Computed values

Co$_4$La$_3$Ge$_2$Si$_2$ in I4/mmm, no. 139 by r²SCAN → formation enthalpy -0.6 eV atom⁻¹
MoS2: monolayer MoS2 with 1 Cl, 1 N and 1 H added, and 1 S removed, structure 7c8c3c by r²SCAN → ΔE vs. initial structure -1.68 eV
KTl3UO5 in P21/m by HSE06 → calculated band-gap energy 2.9 eV
half-Heusler PdLuSb in F$\bar{4}$3m, no. 216 by r²SCAN → density 9.83 g/cc, energy relative to competing phases -168 meV atom⁻¹, cohesive energy 4.83 eV atom⁻¹
O in Al12Ga36N48 by VASP (PBEsol, Makov-Payne) → depth of the (+1/−1) charge-state transition level -0.708 eV, effective correlation energy U 1.49 eV
LuLiO$_2$ in I4$_1$/amd, no. 141 by HSE06 → calculated minimum direct energy gap 5.89 eV
KCuSe in P63/mmc by HSE06 → calculated minimum direct energy gap 1.35 eV
IrPtSnP in I4mm, (001) surface, another cut by r²SCAN → specific surface energy 0.2 J m⁻²
CeThN3H in P3m1, (11-20) surface by r2SCAN+rVV10 → ionisation energy 3.3 eV
Ge: germanium with 2 O and 1 Si added, structure 19ce75 by our DFT code (PBEsol) → ΔE vs. initial structure 0.39 eV
GaTlS$_2$ in I4/mcm, no. 140 by HSE06 → calculated minimum direct energy gap 1.24 eV; vs measured: GaTlS2 (monoclinic, C2/c): smallest direct gap = 2.62 eV (single crystal, low temperature, exciton peak plus estimated exciton binding energy, exciton absorption)
BaCa$_3$Ti$_2$O$_9$ in Pmc2$_1$, no. 26 by r²SCAN → formation enthalpy -3.1 eV atom⁻¹
GaSb doped to 10^19.51 cm⁻³ with zinc, grown at 400 °C in 10^−1 bar of hydrogen with the anion chemical potential a fraction 0.65 of the way from the anion-poor to the anion-rich limit, and subsequently annealed at 400 °C by HSE (33% exact exchange) with PBEsol spin-orbit shift → acceptor energy level 0.0106 eV
RbICl in I4/mmm, no. 139 by r2SCAN+rVV10 → net magnetic moment μ 0.0 μB per atom
Si: the Si(001) surface with 1 N and 1 H added, and 3 Si removed, structure f1a965 by our DFT code (PBEsol) → ΔE vs. initial structure -0.41 eV
α-NdB$_3$O$_6$ by r2SCAN, with faces that a learned potential relaxed and DFT didn't → E$_{form}$ of a 5 nm particle from MLFF-relaxed slabs not re-relaxed in DFT -2.885 eV atom⁻¹